Relaxed structures from a DFT study of N on O's site near the interface of SiO2 on the polar faces of Al0.25Ga0.75N

They can include metastable forms and reference structures, such as a clean host or a free molecule. Learned potentials proposed many of the starting structures, and made any amorphous part.

A periodic cell (Al40Ga118H12N151O145Si66, charge +1, net moment 2 μB), relaxed in HSE06:
532
Lattice="11.0371 11.4701 0 -11.9201 11.4701 0 0.8757 -0.6175 24.9292" pbc="T T T"
N -2.988 7.181 0.506
N 2.3 8.834 0.452
N -3.428 18.649 0.502
N 1.859 20.303 0.457
N -6.854 11.054 0.603
N 4.621 11.061 0.604
N -2.074 4.157 0.693
N 3.295 5.711 0.726
N 0.163 6.444 0.72
N -6.06 7.926 0.702
N 5.422 7.93 0.697
N -2.52 15.624 0.691
N 2.852 17.18 0.731
N -0.282 17.91 0.714
N -0.72 9.562 0.849
N -5.681 16.359 0.753
N 5.799 16.359 0.758
N -1.106 1.133 0.939
N 1.035 3.39 0.86
N -3.695 10.312 0.852
N 7.781 10.32 0.855
N -10.04 11.876 0.88
N 1.437 11.875 0.874
N -1.551 12.599 0.939
N -4.698 13.369 0.878
N 6.783 13.372 0.88
N 0.591 14.857 0.858
N -1.165 21.03 0.852
N -7.788 14.16 0.964
N 3.692 14.162 0.972
Ga -1.185 7.712 1.244
Ga -7.389 9.294 1.23
Ga 4.096 9.296 1.226
Ga -1.626 19.179 1.24
Ga -3.451 5.402 1.262
Ga 1.926 7.027 1.278
Ga -4.268 8.51 1.324
Ga 7.219 8.511 1.317
Al -10.427 10.058 1.291
Al 1.054 10.059 1.295
Ga -8.176 12.313 1.321
Ga 3.301 12.316 1.326
Ga -0.768 16.164 1.345
Ga -3.892 16.875 1.257
Ga 1.478 18.497 1.275
Ga -2.466 2.391 1.413
Ga 2.788 3.968 1.436
Ga -0.324 4.693 1.35
Al 5.02 6.169 1.383
Al -1.993 10.851 1.443
Al 9.487 10.853 1.44
Ga -5.127 11.551 1.359
Ga 6.353 11.554 1.363
Ga -2.912 13.862 1.412
Ga 2.342 15.439 1.438
Al 4.575 17.636 1.387
Al 0.593 1.65 1.466
Al 0.148 13.12 1.465
Ga -6.013 14.637 1.509
Ga 5.467 14.637 1.513
N -3.446 5.449 3.246
N -1.207 7.72 3.217
N -7.376 9.226 3.227
N 4.104 9.226 3.224
N 1.101 9.981 3.207
N -3.888 16.92 3.243
N -1.648 19.19 3.216
N 0.659 21.451 3.206
N 0.626 1.644 3.328
N -0.31 4.691 3.291
N 5.004 6.218 3.281
N 1.972 7.013 3.26
N -4.324 8.483 3.264
N 7.157 8.485 3.261
N -2.038 10.793 3.313
N 9.443 10.795 3.312
N -5.149 11.558 3.306
N 6.331 11.559 3.309
N -8.195 12.325 3.292
N 3.282 12.324 3.294
N 0.183 13.113 3.326
N -0.755 16.161 3.288
N 4.562 17.687 3.284
N 1.528 18.482 3.259
N 2.806 3.999 3.367
N -2.951 13.877 3.352
N 8.531 13.877 3.354
N -6.014 14.677 3.418
N 5.466 14.676 3.421
N 2.363 15.468 3.368
Ga 1.029 3.437 3.949
Ga -2.089 4.21 3.927
Al 3.262 5.749 3.913
Ga 0.164 6.481 3.875
Ga -2.97 7.22 3.893
Al -6.061 7.986 3.869
Al 5.423 7.987 3.867
Al 2.384 8.758 3.885
Ga -0.7 9.5 3.862
Ga -3.825 10.274 3.915
Ga 7.659 10.274 3.915
Ga -6.909 11.02 3.92
Ga 4.573 11.02 3.919
Ga -9.971 11.797 3.878
Ga 1.506 11.798 3.879
Ga -1.602 12.596 3.923
Ga 9.881 12.594 3.927
Ga -7.8 14.125 3.95
Ga 3.678 14.127 3.949
Ga 0.584 14.91 3.946
Ga -2.533 15.682 3.925
Al -5.602 16.446 3.923
Al 5.875 16.446 3.925
Al 2.817 17.22 3.913
Ga -0.28 17.952 3.876
Ga -3.409 18.692 3.894
Al 1.939 20.227 3.885
Ga -1.141 20.97 3.861
Ga -4.714 13.344 3.97
Ga 6.768 13.344 3.971
N 3.231 5.759 5.814
N 0.185 6.452 5.847
N -2.964 7.245 5.842
N -6.069 8.025 5.778
N 5.413 8.027 5.777
N 2.4 8.74 5.811
N -0.711 9.513 5.809
N -9.985 11.811 5.823
N 1.492 11.811 5.825
N -5.598 16.445 5.818
N 5.88 16.444 5.818
N 2.788 17.227 5.814
N -0.259 17.923 5.849
N -3.401 18.717 5.845
N 1.958 20.208 5.81
N -1.15 20.983 5.808
N 0.994 3.447 5.878
N -2.04 4.217 5.872
N -3.865 10.309 5.867
N 7.621 10.31 5.87
N -6.887 11.009 5.884
N 4.595 11.009 5.883
N -1.609 12.587 5.856
N 9.874 12.585 5.861
N -4.735 13.312 5.903
N 6.747 13.312 5.904
N -7.809 14.122 5.888
N 3.669 14.122 5.887
N 0.549 14.919 5.875
N -2.484 15.688 5.871
Al -0.298 4.697 6.449
Al 1.925 6.983 6.419
Ga -1.184 7.738 6.441
Al -7.341 9.254 6.444
Al 4.142 9.254 6.442
Ga 1.05 10.031 6.442
Ga -2.06 10.787 6.428
Ga 9.428 10.783 6.439
Ga -2.946 13.873 6.45
Al -0.743 16.17 6.449
Al 1.482 18.452 6.42
Ga 0.61 21.501 6.445
Ga 0.612 1.625 6.462
Ga 2.779 3.961 6.454
Ga -3.404 5.463 6.512
Ga 5.01 6.249 6.499
Ga -4.311 8.507 6.489
Ga 7.174 8.509 6.489
Al -5.162 11.56 6.476
Al 6.324 11.559 6.476
Ga -8.225 12.314 6.475
Ga 3.257 12.314 6.468
Ga 0.165 13.099 6.455
Ga 8.538 13.869 6.452
Ga -6.028 14.661 6.488
Ga 5.452 14.659 6.486
Ga 2.335 15.431 6.452
Ga -3.846 16.937 6.515
Ga 4.566 17.718 6.5
Ga -1.621 19.214 6.452
N -0.299 4.67 8.333
N 1.926 6.966 8.325
N -0.744 16.141 8.333
N 1.486 18.431 8.324
N 0.644 1.584 8.405
N 2.81 3.925 8.39
N -1.217 7.76 8.384
N -7.305 9.231 8.358
N 4.176 9.23 8.356
N 1.052 10.092 8.417
N -2.063 10.778 8.361
N 9.435 10.771 8.375
N -5.171 11.583 8.371
N 6.317 11.579 8.369
N -8.254 12.359 8.433
N 3.228 12.357 8.425
N 0.192 13.059 8.396
N -2.952 13.862 8.368
N 8.533 13.859 8.371
N -6.06 14.703 8.444
N 5.42 14.698 8.441
N 2.365 15.39 8.388
N -1.649 19.24 8.398
N 0.619 21.561 8.41
N -3.449 5.441 8.463
N 5.058 6.248 8.493
N -4.353 8.482 8.453
N 7.135 8.484 8.452
N -3.892 16.916 8.468
N 4.616 17.715 8.494
Ga 0.11 6.465 8.925
Ga 2.384 8.762 8.898
Al -7.806 14.152 8.939
Al 3.673 14.151 8.934
Ga -0.329 17.935 8.93
Ga 1.936 20.231 8.904
Ga 1.032 3.395 9.024
Ga -2.066 4.168 9.012
Ga 3.276 5.689 9.028
Ga -0.745 9.531 9.013
Ga -3.839 10.286 8.984
Ga 7.656 10.284 8.989
Ga -6.923 11.038 9.01
Ga 4.565 11.038 9.004
Al -9.976 11.839 9.018
Al 1.5 11.855 8.991
Ga -1.624 12.579 8.952
Ga 9.864 12.575 8.96
Ga -4.719 13.383 9.015
Ga 6.765 13.38 9.014
Ga 0.584 14.869 9.024
Ga -2.511 15.641 9.014
Ga 2.833 17.154 9.026
Ga -2.978 7.235 9.091
Al -6.063 8.007 9.143
Al 5.428 8.008 9.14
Al -5.604 16.426 9.14
Al 5.876 16.42 9.133
Ga -3.41 18.71 9.099
Ga -1.153 21.006 9.056
N 0.147 6.497 10.848
N -7.837 14.193 10.783
N 3.641 14.186 10.778
N 1.912 20.159 10.843
N -2.044 4.111 10.925
N 2.346 8.712 10.855
N -3.809 10.295 10.901
N 7.691 10.296 10.905
N 1.521 11.863 10.944
N -1.632 12.591 10.856
N 9.86 12.591 10.863
N -2.493 15.581 10.927
N -0.289 17.959 10.852
N 0.998 3.319 10.969
N 3.198 5.739 11.014
N -2.957 7.239 11.03
N -0.719 9.571 11.006
N -6.958 11.019 11.002
N 4.532 11.019 10.99
N -9.948 11.851 10.967
N -4.669 13.386 10.962
N 6.816 13.385 10.96
N 0.545 14.784 10.97
N 2.76 17.19 11.012
N -3.386 18.711 11.04
N -6.142 8.078 11.133
N 5.355 8.08 11.118
N -5.614 16.408 11.111
N 5.875 16.399 11.096
N -1.107 21.047 11.053
Al 1.865 6.965 11.165
Al 1.431 18.421 11.161
Ga 1.084 10.056 11.338
Ga 3.337 12.442 11.408
Ga -8.147 12.451 11.426
Al 0.548 1.552 11.528
Ga -0.278 4.678 11.507
Ga -10.323 10.043 11.514
Ga -2.078 10.843 11.506
Ga 9.429 10.837 11.522
Ga -5.143 11.59 11.511
Ga 6.349 11.587 11.508
Al 0.09 13.022 11.528
Al -2.906 13.844 11.539
Al 8.582 13.841 11.535
Ga -0.728 16.149 11.514
Ga 2.748 3.9 11.648
Ga 5.383 14.549 11.58
Ga -6.098 14.553 11.585
Ga 2.302 15.358 11.648
Ga -3.317 5.407 11.664
Ga -1.169 7.735 11.713
Ga -4.27 8.542 11.665
Ga 7.225 8.547 11.672
Al -7.544 9.33 11.66
Al 3.969 9.325 11.664
Ga -3.76 16.882 11.672
Ga -1.591 19.209 11.728
Ga 4.969 6.237 11.794
Ga 4.532 17.686 11.788
O 4.705 13.511 13.05
O -8.741 9.693 13.117
O -0.201 12.425 13.142
O -6.776 13.507 13.055
O 0.263 0.997 13.156
H 2.817 3.801 13.173
O -0.06 5.154 13.243
H -0.935 7.878 13.226
O 2.988 9.587 13.173
O -2.601 13.612 13.23
O 8.883 13.626 13.229
H 2.352 15.241 13.172
O -0.538 16.628 13.249
H -1.372 19.327 13.245
O -4.99 11.38 13.278
O 6.501 11.378 13.276
O -2.742 5.301 13.377
O -3.926 8.914 13.428
O 7.568 8.926 13.437
O -3.221 16.731 13.39
O 4.928 6.201 13.633
O 4.555 17.535 13.616
O -2.39 11.05 13.699
O 9.12 11.062 13.657
Si -1.612 12.559 13.924
Si 9.88 12.578 13.92
Si -3.968 10.404 14.012
Si 7.551 10.424 14.003
Si -1.354 5.246 14.18
Si -1.828 16.715 14.193
Si -8.45 9.277 14.706
Si -6.656 13.747 14.662
Si 4.829 13.762 14.653
O 2.88 19.172 14.714
Si 3.187 9.26 14.751
O -5.513 14.913 14.84
O 6 14.902 14.82
Si 4.177 6.352 15.043
O 3.249 7.685 15.007
O -7.093 10.082 14.974
Si 3.744 17.825 14.974
O 4.564 9.971 15.099
O -1.271 4.007 15.213
O -1.316 6.548 15.192
O -8.145 14.136 15.173
O 3.353 14.182 15.172
O -1.715 15.476 15.224
O 2.608 16.691 15.25
O -1.817 18.022 15.188
O 3.07 5.181 15.266
O -0.833 1.46 15.463
O -4.521 10.457 15.543
O -1.254 12.927 15.457
O 7.076 10.55 15.553
O -6.224 12.495 15.576
O 5.235 12.493 15.557
O 1.197 3.214 15.678
O 0.767 14.687 15.675
Si 2.734 3.704 15.826
O -9.614 9.541 15.805
O 1.962 9.736 15.76
Si 2.297 15.212 15.826
O -3.646 5.568 15.938
Si -6.054 10.924 15.872
Si 5.538 10.957 15.911
Si -0.371 2.941 15.991
Si -0.802 14.415 15.989
O -4.12 17.027 15.964
Si -4.741 15.512 16.134
Si 6.746 15.528 16.115
O -6.353 6.547 16.323
Si -2.462 6.652 16.305
Si -2.935 18.125 16.331
O 5.15 6.495 16.37
O -2.76 8.257 16.539
O -0.549 9.753 16.544
O 8.654 8.245 16.583
O -1.008 21.139 16.701
O -3.713 14.438 16.766
O 7.757 14.456 16.776
Si 0.983 9.665 17.015
O 5.564 15.728 17.207
Si 0.533 20.867 17.168
Si -1.964 9.419 17.332
O -5.906 15.678 17.257
O 2.993 3.758 17.403
Si 9.472 9.383 17.414
O -6.481 10.576 17.383
O 5.135 10.659 17.437
O 2.566 15.26 17.399
O -0.79 3.053 17.564
O -2.856 10.722 17.65
O -1.224 14.492 17.565
Si 5.674 5.718 17.717
O 8.589 10.715 17.731
Si 5.205 17.234 17.672
O -1.936 6.199 17.772
O -2.392 17.637 17.778
O 0.646 19.417 17.932
N 1.091 8.023 17.955
Si -2.332 2.954 18.098
Si -2.768 14.408 18.092
O -10.005 10.542 18.224
O 1.419 10.625 18.226
O -4.499 6.286 18.498
O 6.983 6.244 18.559
O 4.429 5.621 18.743
Si 2.733 16.104 18.742
O 3.988 17.132 18.717
Si 3.216 4.553 18.756
O -1.382 8.972 18.793
Si -2.998 5.776 18.927
Si -6.481 10.997 18.939
O -2.943 13.03 18.902
O 8.545 13.06 18.923
O -2.027 20.366 18.904
O 1.893 5.484 19.028
Si 5.045 11.073 18.985
Si -3.404 11.5 18.99
O 1.426 17.025 18.968
Si -3.415 17.22 18.962
O -2.816 4.171 19.073
Si 8.097 11.525 19.068
O -7.386 12.329 19.143
O 4.086 12.375 19.144
O -3.248 15.607 19.084
O -4.966 11.418 19.237
Si 0.973 18.543 19.285
O 6.531 11.496 19.378
Si 1.445 6.941 19.456
Si -10.181 11.091 19.75
O 3.475 3.401 19.824
O -6.954 9.701 19.809
O 4.516 9.747 19.797
Si 1.283 11.17 19.788
O 3.019 14.939 19.814
O 2.136 1.176 19.951
O 2.642 7.86 19.957
O 1.71 12.702 19.98
O 2.203 19.289 20.014
Si -8.293 13.288 20.095
Si 3.204 13.369 20.093
Si -1.428 9.847 20.18
Si 10.017 9.825 20.233
O 11.258 10.841 20.194
O -0.234 10.922 20.227
O -2.532 6.514 20.285
O -2.761 10.72 20.258
O -2.95 17.937 20.323
O -0.292 18.344 20.3
O 0.14 6.807 20.36
O 8.745 10.794 20.358
Si -8.157 9.1 20.725
Si 3.337 9.145 20.722
O -9.256 10.281 20.792
O 2.195 10.28 20.764
Si -1.282 7.105 21.108
Si -1.677 18.58 21.092
O -1.333 8.705 21.293
O -1.803 20.171 21.365
O -7.571 13.34 21.528
O 3.939 13.39 21.518
O -6.112 11.21 22.115
O 5.316 11.209 22.131
O 3.646 8.629 22.218
O -7.82 8.655 22.255
O -1.382 6.452 22.596
Si -6.661 12.618 22.623
Si 4.813 12.641 22.627
O -1.791 17.93 22.603
O 5.368 4.207 23.23
O 1.581 7.305 23.239
O -5.316 8.628 23.181
O 6.138 8.637 23.177
O 4.922 15.661 23.246
O 0.004 4.293 23.294
O 2.771 4.708 23.343
O -0.43 15.74 23.296
O 1.136 18.772 23.254
O -1.255 1.926 23.387
O -2.69 4.105 23.397
O -4.076 6.255 23.418
O -5.48 13.413 23.395
O -1.712 13.387 23.388
O 6.016 13.407 23.394
O -3.133 15.571 23.391
O 2.324 16.163 23.357
O -4.512 17.731 23.408
O 1.56 0.87 23.52
O 1.105 12.326 23.506
O 4.682 6.617 23.557
O -2.726 8.331 23.554
O 8.731 8.333 23.575
Si 2.723 8.37 23.562
O -1.138 10.345 23.633
Ga -5.452 10.362 23.552
Ga 6.026 10.373 23.555
O 10.338 10.352 23.644
O -3.709 10.901 23.589
O 7.765 10.906 23.586
O 4.241 18.075 23.557
Si 2.271 19.844 23.562
Ga 1.211 5.566 23.707
Si -2.53 6.747 23.709
O -9.459 9.857 23.681
O 2.061 9.867 23.654
Ga -4.894 15.19 23.735
Ga 6.587 15.187 23.743
Ga 0.762 17.034 23.69
Si -2.956 18.22 23.693
Si -1.26 3.466 23.807
O -7.779 12.109 23.758
O 3.678 12.165 23.756
Si -1.706 14.931 23.804
Ga -0.188 0.594 23.889
Si 4.218 5.078 23.856
Si -5.329 7.23 23.859
Si 6.158 7.236 23.853
Ga -0.64 12.06 23.892
Si 3.771 16.54 23.861
Si -2.608 9.851 24.016
Si 8.868 9.856 24.017
Si 2.286 11.417 24.05
Si -9.194 11.405 24.053
H 1.938 2.748 24.766
H 0.098 9.045 24.76
H -3.863 12.724 24.784
H 7.617 12.725 24.786
H 1.497 14.226 24.764
H -0.341 20.51 24.762
H -6.816 13.58 24.882
H 4.656 13.583 24.889
